* zeta-Fe2N-type W2C, uniaxially strained by +1.6% along [001]: PET-OMat-S (machine-learned potential) volume 12.7 Å³ per atom